Calculated properties

Q: What does HSE06 ΔSCF on r²SCAN+rVV10 geometries give for a C atom (in C7H9O3Ru; bonded to 3 H and C) of the adsorbed product of the step O-Ru(EtCp)* + O3 → O-Ru(EtCpO3)* (earlier: Ru(EtCp)(dmpd) binds at O-H and loses dmpd as Hdmpd; dmpd = 2,4-dimethylpentadienyl) on α-cristobalite SiO₂(101) surface with 4.9 single silanol groups per nm² (coverage 0.61 × 10¹⁴ cm⁻²) (remark: its lab check passed, but had no case like this; the product may have lower forms)?
A: The C 1s BE (vs. E_vac of the adsorbate-free surface, one-point calibration to experiment) is 289.94 eV.

Q: What does HSE06 ΔSCF on r²SCAN+rVV10 geometries give for a C atom (in CH3; bonded to 3 H, and to 2 Hf of the surface) of reacted AlMe2(OiPr) (split into C4H10AlO (on Hf and O) and CH3 (on Hf)) on bare monoclinic HfO2(001) (coverage 0.95 per nm²) (remark: its lab check passed, but had no case like this; the surface is metastable, as it has a lower form; other products may be lower)?
A: The C 1s BE (vs. E_vac of the adsorbate-free surface, one-point calibration to experiment) is 288.78 eV.